Simulation summary

| Formula | Symmetry | Case | Method | Remark | Result |
|---|---|---|---|---|---|
| aqueous reaction Si(NH2)2F-NHSiH3 + H3PO4 + H3O⁺ (Si–N cleavage, silicon nitride cluster model) | - | 3 extra explicit H2O, [preassociated etchant] = 1 M, associative mechanism | PBE0-D3(BJ)/SMD//B3LYP-D4 | this method missed its lab check | reactant-complex free energy at 25 °C, referenced to the free reactants -16.4 kJ mol⁻¹; Gibbs energy change from the separated reactants to the first intermediate (adduct) at 25 °C -43.5 kJ mol⁻¹; G(TS2, 3 H transfers) − G(separated reactants) at 25 °C -41.5 kJ mol⁻¹; free energy of intermediate 2 (an adduct) with respect to the isolated reactants at 25 °C -79.6 kJ mol⁻¹; G_rel of the 3rd TS (Si-O bond-forming step, T = 25 °C, zero at separated reactants) -30.5 kJ mol⁻¹; ΔG(INT3, adduct) vs. separated reactants at 25 °C -74.2 kJ mol⁻¹ |
| Si(110):H (1 H per top Si) | - | etch step (*Si)Si(OH)3 + HF(g) → *SiH + SiF(OH)3(g) (HF breaking the last Si-Si back bond; once the site has reacted with 2 H2O), 1.25 nm² slab model | HSE06-D3(BJ)//r2SCAN+rVV10 with a ωB97M-V cluster correction | r2SCAN+rVV10 missed its lab check on barriers | E(TS) − E(adsorbed reactants) 1.76 eV; ETS (relative to separated reactants) 1.30 eV |
| reaction H2* → 2 H* on Ru/Si-terminated CsCl-type RuSi(110) precovered with 8.2 Cl per nm² | - | lateral cell area: 0.97 nm² | optB88-vdW//rev-vdW-DF2 | the same calculation in rev-vdW-DF2 missed its lab check on clean surfaces' barriers; the surface itself rearranges; the layer rearranges into a lower form than its reference; the layer has a lower arrangement that the search missed; the search may have missed a lower arrangement of the layer | Ea,rev (from separately adsorbed products) 0.32 eV |
| wurtzite gallium nitride | P63mc, No. 186 | As replacing N neighboring Ca replacing Ga (As_N–Ca_Ga), charge 0, spin 1/2, about C3v symmetry, nucleus: Ga with 4 N at 1.92 to 2.02 Å, 5.06 Å from the atom with the most spin, mean of 3 alike | hybrid DFT (HSE06) | the isotropic part lacks core polarization | isotropic hyperfine parameter a(⁶⁹Ga) -4.57 MHz; ⁶⁹Ga anisotropic hyperfine parameter b (A∥ = a + 2b) 0.97 MHz |
| rutile TiO2 | P42/mnm | Tc on Ti's site, charge -2, spin 3/2, about Cs symmetry, nucleus: O with 2 Ti at 1.86 to 1.95 Å and 1 Tc at 2.06 Å, 2.06 Å from the atom with the most spin, mean of 2 alike | PBEsol on HSE06 geometries | this charge is never the stable one | isotropic part of the ¹⁷O hyperfine tensor -0.88 MHz; uniaxial hyperfine constant b of the oxygen-17 nucleus (A∥ = a + 2b) -1.73 MHz; ¹⁷O quadrupole coupling constant -2.53 MHz; net unpaired spin inside the atomic Voronoi polyhedron 0.043 electrons |
| the gas-phase oxidative addition NiCl2 + N2H4 → Ni(NH2)2Cl2 | - | - | transition-state theory with Eckart tunneling on ωB97M-V//ωB97X-D3(BJ) | this method missed its lab check on rates; spin-contaminated; needs a change of spin, so may be far slower; may be far slower at low pressure; the pair may be trapped as a complex | log10 k_HPL (triplet pathway, T = 100 °C, k in cm³/molecule/s) -26.3; log10 k_HPL (triplet pathway, T = 200 °C, k in cm³/molecule/s) -23.3; log10 k_HPL (triplet pathway, T = 300 °C, k in cm³/molecule/s) -21.3; log10 k_HPL (triplet pathway, T = 400 °C, k in cm³/molecule/s) -19.9 |
| α-cristobalite SiO2(101) with a single-silanol surface concentration of 4.9 × 10¹⁴ cm⁻² | - | reaction O-AlMeCl* + N2H4 → O-AlCl(NHNH2)* + CH4 (co-reactant's ligand exchange; following O-H* + AlMe2Cl → O-AlMeCl* + CH4; the grafted Al is bonded to one O and one OH of the surface), lateral cell size 1.63 nm² | HSE06-D3(BJ)//r2SCAN+rVV10 | not checked against measurements; includes a rearrangement of the surface | energy of adsorption of the unreacted species (exothermic taken as negative) -1.30 eV |
| [Ce(H2PO4)2(H2O)7]²⁺(aq) | - | tricapped trigonal prismatic, singlet, ligand bound by 2 phosphoryl O, protonated at phosphoryl O ×4; ligand, in any protonation state: phosphate | ωB97M-V/SMD//B3LYP-D4 with no outer waters | - | Ce IAO atomic charge 1.43 e; IAO fragment charge averaged over the H2PO4 ligands -0.46 e; IAO group charge averaged over the water ligands 0.21 e; max q_IAO(H) 0.441 e |
| amorphous mixed oxide of indium, gallium and zinc in the atomic proportions 2:1:3 | - | Zn atom (bonded to 5 O; to 4 O without the defect; 2.22 Å from the defect) at interstitial H (charge -1; as a hydroxyl; nearest metals Zn at 2.2 Å, In at 2.4 Å, In at 2.6 Å, Zn at 2.7 Å and Zn at 2.8 Å) | LAK on r2SCAN geometries | such values missed their lab check; a learned potential made the glass; it may ionize in a larger cell; metals trap two of the electrons, and in HSE06 such forms are almost never as stable as charge +1 | ⁶⁷Zn quadrupolar coupling constant C_Q -16.1 MHz |
| a single Bi adatom at an A step (with a square microfacet) of Rh(111) | - | - | transition-state theory on RPBE with PBEsol's prefactor | the same calculation in r2SCAN+rVV10 missed its lab check on barriers; the prefactor is assumed, and may be tenfold off | kex,down per path (T = 25 °C) 1.8 s⁻¹; kex,down per path (T = 100 °C) 440 s⁻¹; kex,down per path (T = 250 °C) 230000 s⁻¹; kex,down per path (T = 400 °C) 7.4e+06 s⁻¹ |
| CuAu-I ordered In0.5Ga0.5As | P-4m2, No. 115 | Au hopping between interstitial positions, an ordered alloy, path: the lowest for long-range travel within one plane, charge +1 | DFT (r2SCAN) | a rival form or path lies close; not checked against measurements | lowest eigenvalue of the saddle-point elastic dipole tensor relative to the orientation-averaged ground state (positive for lattice expansion) -8.0 eV; middle eigenvalue of ΔP = P_saddle − ⟨P_ground state⟩, with ⟨ ⟩ the average over orientations (positive for lattice expansion) -2.4 eV; max. principal value of the migration dipole tensor, transition state minus orientational average of the ground state (> 0 for expansion) 3.3 eV |
| reaction SiH4* + Cl* → SiH3* + HCl* on Si-terminated Mo3Si(110) precovered with 8.9 Cl per nm² | - | lateral cell area: 1.35 nm² | optB88-vdW//rev-vdW-DF2 | the same calculation in rev-vdW-DF2 missed its lab check on clean surfaces' barriers; the layer rearranges into a higher form than its reference, and a lower one may exist | barrier height from the separately adsorbed reactants 2.24 eV; Ea,rev (from separately adsorbed products) 1.73 eV |
| amorphous Ga-Zn mixed oxide with a molar Ga-to-Zn ratio of 1:1 | - | Zn atom (bonded to 4 O; 2.80 Å from the defect) at an O vacancy (charge +2; the missing O was bonded to 1 Ga and 3 Zn; nearest metals Ga at 2.2 Å, Zn at 2.7 Å, Zn at 2.8 Å, Zn at 2.8 Å and Zn at 3.1 Å) | DFT (r2SCAN) | such values missed their lab check; a learned potential made the glass; includes a lasting rearrangement of the glass | ⁶⁷Zn quadrupolar coupling constant C_Q -12.9 MHz; electric field gradient asymmetry parameter 0.73 |
| B2H6 on the clean rutile SnO2(110) surface | - | intact molecule, surface coverage 0.78 nm^-2 | r2SCAN+rVV10 | at best metastable, as a reacted form is lower in r2SCAN+rVV10 | d_min(H_ads-Sn_surf) 2.24 angstrom; maximum change in B–H bond length upon adsorption 0.022 angstrom |
| O-covered W(110) (2×1, 0.5 ML, threefold hollows) | - | band of the antisymmetric C-H stretch of CH3 bonded to N (3 modes per cell) at the reacting site after the step SiMe3(NMe2) → SiMe3* + NMe2*, A_cell = 1.1 nm² | r2SCAN+rVV10 | the product may have lower forms | ⟨d⟩ of the stretching bonds 1.095 angstrom; Cartesian interatomic force constant along the bond 29.1 eV/Å² |
| transition state of the gas-phase oxidative addition Ru(dmbd)(CO)2 + PH3 → RuH(dmbd)(PH2)(CO)2 | - | singlet path, step 2 of 2; dmbd: 2,3-dimethylbutadiene | ωB97X-D3(BJ) | - | absolute value of the imaginary frequency 226 cm⁻¹; net Hirshfeld charge on the first reactant moiety 0.17 e |